With HSE06 + SOC, we obtain for Al0.6875Ga0.3125N/Al0.4375Ga0.5625N on GaN(0001) a CBO (Al₀.₄₃₇₅Ga₀.₅₆₂₅N − Al₀.₆₈₇₅Ga₀.₃₁₂₅N) of -0.318 eV, a calculated energy gap of Al₀.₆₈₇₅Ga₀.₃₁₂₅N of 4.447 eV and a calculated energy gap of Al₀.₄₃₇₅Ga₀.₅₆₂₅N of 4.003 eV.
With a dielectric-dependent hybrid + SOC, we obtain for the LaScO₃/Ca₀.₅Ba₀.₅SnO₃ heterojunction grown on LaScO₃(001) (remark: this method failed a lab check: barrier for electrons) a CBO (Ca0.5Ba0.5SnO3 − LaScO3) of -2.882 eV.
With a dielectric-dependent hybrid + SOC, we obtain for K0.5Ag0.5Nb0.75Sb0.25O3/PbZrO3 on PrScO3(001) (remark: this method failed a lab check: barrier for electrons) a CBO (PbZrO₃ − K₀.₅Ag₀.₅Nb₀.₇₅Sb₀.₂₅O₃) of 1.193 eV.
With HSE06 + SOC, we obtain for the AlSb/Ga0.625Al0.375Sb heterojunction grown on Ga0.625Al0.375Sb(001) a CBO (Ga0.625Al0.375Sb − AlSb) of -0.160 eV, a VBO (AlSb − Ga0.625Al0.375Sb) of -0.281 eV, a calculated energy gap of AlSb of 1.489 eV and a calculated energy gap of Ga0.625Al0.375Sb of 1.048 eV.
Calculations on Al0.75Ga0.25As0.9375P0.0625/GaAs on GaAs(001) with HSE06 + SOC yield a CBO (GaAs − Al₀.₇₅Ga₀.₂₅As₀.₉₃₇₅P₀.₀₆₂₅) of -0.201 eV, a VBO (Al₀.₇₅Ga₀.₂₅As₀.₉₃₇₅P₀.₀₆₂₅ − GaAs) of -0.464 eV, a calculated energy gap of Al₀.₇₅Ga₀.₂₅As₀.₉₃₇₅P₀.₀₆₂₅ of 1.969 eV and a calculated energy gap of GaAs of 1.304 eV.
Calculations on the GaSb/In₀.₁₈₇₅Al₀.₄₃₇₅Ga₀.₃₇₅Sb heterojunction grown on GaSb(001) with HSE06 + SOC yield a CBO (In₀.₁₈₇₅Al₀.₄₃₇₅Ga₀.₃₇₅Sb − GaSb) of 0.343 eV, a VBO (GaSb − In₀.₁₈₇₅Al₀.₄₃₇₅Ga₀.₃₇₅Sb) of 0.127 eV, a calculated energy gap of GaSb of 0.589 eV and a calculated energy gap of In₀.₁₈₇₅Al₀.₄₃₇₅Ga₀.₃₇₅Sb of 1.059 eV.
Calculations on Al0.3125Ga0.6875As0.3125P0.6875/GaAs0.125P0.875 on GaP(001) with HSE06 + SOC yield a CBO (GaAs₀.₁₂₅P₀.₈₇₅ − Al₀.₃₁₂₅Ga₀.₆₈₇₅As₀.₃₁₂₅P₀.₆₈₇₅) of 0.168 eV, a VBO (Al₀.₃₁₂₅Ga₀.₆₈₇₅As₀.₃₁₂₅P₀.₆₈₇₅ − GaAs₀.₁₂₅P₀.₈₇₅) of -0.029 eV, a calculated energy gap of Al₀.₃₁₂₅Ga₀.₆₈₇₅As₀.₃₁₂₅P₀.₆₈₇₅ of 1.956 eV and a calculated energy gap of GaAs₀.₁₂₅P₀.₈₇₅ of 2.095 eV.
Calculations on the Ba₀.₅Sr₀.₅Zr₀.₅Hf₀.₅O₃/LaScO₃ heterojunction grown on LaScO₃(001) with a dielectric-dependent hybrid + SOC (remark: this method failed a lab check: barrier for electrons) yield a CBO (LaScO₃ − Ba₀.₅Sr₀.₅Zr₀.₅Hf₀.₅O₃) of 0.851 eV.
Calculations on the Ga₀.₆₂₅Al₀.₃₇₅Sb/Ga₀.₂₅In₀.₇₅As heterojunction grown on In₀.₆₈₇₅Ga₀.₃₁₂₅As(001) with HSE06 + SOC yield a CBO (Ga0.25In0.75As − Ga0.625Al0.375Sb) of -1.118 eV, a VBO (Ga0.625Al0.375Sb − Ga0.25In0.75As) of 0.593 eV, a calculated energy gap of Ga0.625Al0.375Sb of 0.956 eV and a calculated energy gap of Ga0.25In0.75As of 0.431 eV.
With HSE06 + SOC, we obtain for the Ga₀.₆₂₅Al₀.₃₇₅Sb/AlSb₀.₉₃₇₅As₀.₀₆₂₅ heterojunction grown on GaSb(001) a CBO (AlSb0.9375As0.0625 − Ga0.625Al0.375Sb) of 0.117 eV, a VBO (Ga0.625Al0.375Sb − AlSb0.9375As0.0625) of 0.327 eV, a calculated energy gap of Ga0.625Al0.375Sb of 1.058 eV and a calculated energy gap of AlSb0.9375As0.0625 of 1.502 eV.
With HSE06 + SOC, we obtain for the Ge₀.₅₃₁₂₅Si₀.₄₆₈₇₅/Sn₀.₀₉₃₇₅Si₀.₉₀₆₂₅ heterojunction grown on Si₀.₅Ge₀.₅(110) a CBO (Sn0.09375Si0.90625 − Ge0.53125Si0.46875) of -0.254 eV, a VBO (Ge0.53125Si0.46875 − Sn0.09375Si0.90625) of 0.147 eV, a calculated energy gap of Ge0.53125Si0.46875 of 0.970 eV and a calculated energy gap of Sn0.09375Si0.90625 of 0.863 eV.
Calculations on MgSe/In0.625Al0.375As on InP(110) with HSE06 + SOC (remark: this method failed a lab check: barrier for electrons) yield a CBO (In₀.₆₂₅Al₀.₃₇₅As − MgSe) of -0.569 eV.